First-principles data

We ran PET-OMAD-S+D3(BJ) (machine-learned potential) on Mo3WS8 [Cm, monoclinic] (uniaxially strained by -2% along [010]) and found that its volume is 16 A^3/atom.
We ran PET-MAD-S 1.6 (machine-learned potential) on bismuth antimonide [R3m, rhombohedral] and found that its volume is 34 A^3/atom.